{"formula": "Y3BiO7", "sg": "P-1, no. 2", "case": "Mg on the Y site, 2i site at (0.46, 0.99, 0.25)", "xc": "r2SCAN with HSE06 band edges", "acceptor ionization energy (0/-1) [eV]": 1.02, "charge-state transition level (0/-1) under the CBM [eV]": 2.03}
{"formula": "NaAlGe", "sg": "P4/nmm", "case": "(100) surface, ending in NaAlGe over NaAlGe", "xc": "r2SCAN", "workfunction [eV]": 3.33}
{"formula": "CsBa2Ta3O10", "sg": "P4/mmm", "case": "interstitial Ta, in the growth that favours it most", "xc": "r2SCAN with HSE06 band edges", "remark": "further charges may be stable", "defect formation energy with EF halfway between the VBM and CBM [eV]": -6.55}
{"formula": "Ca3SeS2", "sg": "P-3m1, no. 164", "case": "vacancy on the S sublattice", "xc": "r2SCAN with HSE06 band edges", "remark": "further charges may be stable", "emission FWHM at 300 K for electron capture in charge state +2 [eV]": 0.41}
{"formula": "B2 ScCd", "sg": "Pm-3m", "case": "(111) surface, ending in half a plane of Cd over Sc", "xc": "r2SCAN", "surface energy σ [J/m2]": 1.39}
{"formula": "orthorhombic nickel monosilicide", "case": "vacancy-assisted diffusion of substitutional Mo on Ni sites", "xc": "r2SCAN", "energy barrier for migration along [0 1 0] [eV]": 2.38, "highest transition state energy for dopant hopping [eV]": 2.02, "migration barrier ΔEm in all three dimensions (upper limit) [eV]": 2.50}
{"formula": "ZrCr5P3", "sg": "P2_1/m, no. 11", "case": "neutral vacancy on the Cr sublattice, Wyckoff position 2e at (0.37, 0.25, 0.01), Cr-rich limit", "xc": "r2SCAN", "formation energy of the unrelaxed defect [eV]": 0.79, "ΔM_net [Bohr magnetons]": 2.7}
{"formula": "ThSi2-type yttrium disilicide", "case": "isolated Mg solute atom", "xc": "r2SCAN", "remark": "it replaces Si; with a chemical potential of 0.0 eV for the replaced atom", "heat of solution ΔH_sol from the pure element [eV]": 0.24}
{"formula": "(0 2 1) PtSnSe surface", "sg": "Pca2_1, no. 29", "case": "outermost layer half a layer of Se, subsurface Pt, from the bulk band edges", "xc": "r2SCAN", "electron affinity (EA) [eV]": 4.93}
{"formula": "(2 1 0) Y3ZnN surface", "sg": "Pm-3m, no. 221", "case": "outermost layer YN (out of Y2N), subsurface YZn and, on the other side, outermost layer Y (out of Y2N), subsurface YZn", "xc": "r2SCAN", "average surface energy [J/m2]": 1.39, "average tensile surface stress (τ11 + τ22)/2 [N/m]": 1.1}
{"formula": "θ-aluminum(III) oxide", "case": "F on the O site", "xc": "PBE0", "metastable charge-state transition level (+1/0) referenced to the VBM [eV]": 6.73, "metastable acceptor ionization energy (0/-1) [eV]": 6.23}
{"formula": "In2AlSbSe6", "sg": "C2/c", "xc": "r2SCAN+rVV10", "monolayer ionization potential [eV]": 5.92, "E_vac − E_CBM (monolayer) [eV]": 4.09, "layer thickness d (between outermost atomic centres) [Å]": 3.46, "bulk interlayer spacing [Å]": 6.28, "closest atomic contact between neighboring layers [Å]": 3.68}
{"formula": "SrMgGe", "sg": "Pnma, no. 62", "case": "Li on the Mg site, optimal growth conditions for forming the defect", "xc": "r2SCAN with HSE06 band edges", "defect formation energy with EF halfway between the VBM and CBM [eV]": -0.23}
{"formula": "AgZn2AlSe4", "sg": "I-42m, no. 121", "case": "Mg on the Al site", "xc": "r2SCAN with HSE06 band edges", "number of singly occupied orbitals in the 0 charge state": 1, "number of singly occupied orbitals in the -1 charge state": 0.00}
{"formula": "CaHfTi2O7", "sg": "P-1, no. 2", "case": "self-trapped hole (STH)", "xc": "r2SCAN", "self-trapping energy [eV]": 0.81, "level energy relative to the VBM (E − E_VBM) [eV]": 2.24, "strain energy of the distorted lattice [eV]": 1.43}
{"formula": "(1 1 1) SrSe2F10 surface", "sg": "C2/c, no. 15", "case": "outermost layer F, subsurface half a layer of F, F (out of SeF2), half a layer of F, half a layer of F, SeF (out of SeF2), half a layer of F, Se and Sr", "xc": "r2SCAN+rVV10", "energy of occupied surface states above the valence band maximum [eV]": 0.70, "mean tensile surface stress (τ11 + τ22)/2 [N/m]": 0.1}